Simulation summary

PBEsol ΔSCF on r2SCAN+rVV10 geometries predicts that a C atom (in a molecule with no bond to the surface; bonded to 3 H and C) of intact adsorbed EtSH on amorphous SiO2 bearing 4.1 OH groups per square nanometer (θ = 0.69 nm⁻²) (remark: not checked against measurements; one small patch, and a learned potential made the glass; the surface is metastable, as it has a lower form) has a C 1s CLS (reference: C bonded to 3 H and C in gas-phase C2H5SH) of -0.87 eV.
RPBE ΔSCF on r2SCAN+rVV10 geometries gives a C atom (in C12H10Mo; bonded to 2 C and Mo, and to 2 Ru of the surface; one of 2 alike) of reacted Mo(C6H6)2 (split into C12H10Mo (on Ru) and 2 × H (on Ru)) on clean (0001) surface of ruthenium (θ = 0.99 nm⁻²) (remark: not checked against measurements; other products may be lower) a core-level C 1s binding-energy shift (relative to C bonded to H, 2 C and Mo in gaseous Mo(C6H6)2, after adding the adsorbate-free surface's work function) of -0.90 eV.